Computed values

- monoclinic Ca₇In₂Ga (C2/c, #15): DFT-r2SCAN net moment 0.09 μB/atom
- EuMg2H6 (P4/mmm): DFT-r2SCAN elastic constant (C11) 89.5 GPa, elastic constant (C12) 8.2 GPa, elastic constant (C13) 31.0 GPa, elastic constant (C33) 93.6 GPa, elastic constant (C44) 18.0 GPa, elastic constant (C66) 38.1 GPa